r²SCAN+rVV10 gives a surface Ge atom (bonded to 3 Ge, and to Ta of the adsorbate; 0.2 Å below the adsorbate-free surface's top heavy atom) beside the adsorbed product of the step Ta(NMe2)5 → Ta(NMe2)4* + NMe2* on unpassivated germanium (100) in the p(2×2) tilted-dimer structure (adsorbed at a surface density of 0.78 × 10¹⁴ per cm²) (remark: the product may have lower forms) a minimum Ge–Ge bond length of 2.50 Å, a d_max(Ge–Ge) of 2.62 Å and a Ge–Ta bond length to the adsorbate of 2.78 Å.